DFT results

* orthorhombic Al₃Sc₂GaN₆ (Amm2, No. 38): PET-OMAD-S+D3(BJ) (machine-learned potential) lowest ω_opt(Γ) (< 0 if imaginary) 177.3 1/cm
* HfZrS4 (P21/m): DFT (PBEsol) lowest ω_opt(Γ) (< 0 if imaginary) 55.21 1/cm
* Hg2STe (P3m1): DFT (PBE) lowest ω_opt(Γ) (< 0 if imaginary) 15.05 1/cm
* tetragonal SnCuBaO₄ (I4mm, No. 107): MACE-MPA-0 (machine-learned potential) lowest ω_opt(Γ) (< 0 if imaginary) -127.0 1/cm
* cubic NaMoCs₂F₆ (Fm-3m, No. 225), -1.2% biaxial strain in the (111) plane: DFT (PBE) lowest ω_opt(Γ) (< 0 if imaginary) 67.37 1/cm
* trigonal Rb₃Cl₂Br (P-3m1, No. 164), on the lattice of Cs3Cl2Br: DFT (PBE) lowest ω_opt(Γ) (< 0 if imaginary) 28.23 1/cm, relative permittivity ε_r (electronic contribution, averaged over directions) 2.476, directionally averaged long-wavelength refractive index 1.573, birefringence (n_e − n_o) 0.003
* Cu3Au-type Cu₃Pd: MACE-MPA-0 (machine-learned potential) lowest ω_opt(Γ) (< 0 if imaginary) 138.2 1/cm
* YLuSi2O7 (C2): DFT (PBEsol) lowest ω_opt(Γ) (< 0 if imaginary) 102.1 1/cm, relative permittivity ε_r (electronic contribution, averaged over directions) 3.263
* layered rock salt InNaO₂, on the lattice of CuInO2: DFT (PBE) lowest ω_opt(Γ) (< 0 if imaginary) -195.0 1/cm
* polar orthorhombic ZrO₂, +0.5% biaxial strain in the (001) plane: rigid-ion Morse (force field) lowest ω_opt(Γ) (< 0 if imaginary) 184.5 1/cm
* tetragonal TiBaO₃ (P4mm, No. 99), +3% biaxial strain in the (100) plane, other dimensions held: SevenNet-0 (machine-learned potential) lowest ω_opt(Γ) (< 0 if imaginary) -239.5 1/cm
* tetragonal InScYN₃ (I4mm, No. 107): PET-OMAD-S (machine-learned potential) lowest ω_opt(Γ) (< 0 if imaginary) 111.9 1/cm
* trigonal HgCdSeTe (P3m1, No. 156): DFT (PBEsol) lowest ω_opt(Γ) (< 0 if imaginary) 25.40 1/cm
* monoclinic WNbS₄ (Cm, No. 8): GFN1-xTB (tight binding) lowest ω_opt(Γ) (< 0 if imaginary) 108.8 1/cm
* cubic Mo₂TaTi (Fm-3m, No. 225): DFT (PBE) lowest ω_opt(Γ) (< 0 if imaginary) 181.2 1/cm
* tetragonal TaYO₄ (P-4m2, No. 115): SevenNet-l3i5+D3(BJ) (machine-learned potential) lowest ω_opt(Γ) (< 0 if imaginary) -150.0 1/cm
* orthorhombic GaInAsSb (Pmm2, No. 25), +2.4% biaxial strain in the (001) plane, other dimensions held: DFT (PBE) lowest ω_opt(Γ) (< 0 if imaginary) 52.29 1/cm
* tetragonal ordered Mg₀.₅Zn₀.₅O (P-4m2, No. 115), +5.4% shear strain between [110] and [001]: DFT (PBEsol) lowest ω_opt(Γ) (< 0 if imaginary) 111.3 1/cm
* anti-CdCl2-type Cs₂O, +1.2% biaxial strain in the (0001) plane: DFT (LDA) lowest ω_opt(Γ) (< 0 if imaginary) 54.09 1/cm
* trigonal SnTiS₃Se (P3m1, No. 156): PET-OMat-S+D3(BJ) (machine-learned potential) lowest ω_opt(Γ) (< 0 if imaginary) -33.09 1/cm
* rhombohedral TiRu₂CaO₆ (R32, No. 155): MACE-MPA-0 (machine-learned potential) lowest ω_opt(Γ) (< 0 if imaginary) -299.6 1/cm
* rhombohedral ordered Sn₀.₅Si₀.₅C (R3m, No. 160), on the lattice of PbSiC2: DFT (PBEsol) lowest ω_opt(Γ) (< 0 if imaginary) 169.6 1/cm
* rhombohedral V₃Al₃As₈ (R3, No. 146): PET-OMat-S (machine-learned potential) lowest ω_opt(Γ) (< 0 if imaginary) 49.50 1/cm
* trigonal Zn₂MgSeTe₂ (P3m1, No. 156): DFT (PBE) lowest ω_opt(Γ) (< 0 if imaginary) 39.81 1/cm
* trigonal In₄Te₂SeS (P3m1, No. 156): PET-MAD-S 1.6+D3(BJ) (machine-learned potential) lowest ω_opt(Γ) (< 0 if imaginary) 19.01 1/cm
* rhombohedral CuMgO₂ (R-3m, No. 166): PET-OMat-S (machine-learned potential) lowest ω_opt(Γ) (< 0 if imaginary) -128.5 1/cm
* Li2GdIn (Fm-3m): PET-OMat-S (machine-learned potential) lowest ω_opt(Γ) (< 0 if imaginary) 99.94 1/cm
* rhombohedral SrGeO₃ (R32, No. 155), at 5 GPa: rigid-ion Morse (force field) lowest ω_opt(Γ) (< 0 if imaginary) 55.20 1/cm
* hexagonal OsBC (P-6m2, No. 187): PET-OMat-S (machine-learned potential) lowest ω_opt(Γ) (< 0 if imaginary) -241.2 1/cm
* trigonal ZrSn₂S₆ (P-3m1, No. 164): PBE+D3(BJ) lowest ω_opt(Γ) (< 0 if imaginary) 22.42 1/cm, relative permittivity ε_r (electronic contribution, averaged over directions) 8.632, directionally averaged long-wavelength refractive index 2.938
* orthorhombic ZnMgSiO₄ (Imma, No. 74): SevenNet-0 (machine-learned potential) lowest ω_opt(Γ) (< 0 if imaginary) 105.9 1/cm
* hexagonal Ir₂Si (P6₃/mmc, No. 194), at 20 GPa: DFT (PBEsol) lowest ω_opt(Γ) (< 0 if imaginary) -100.5 1/cm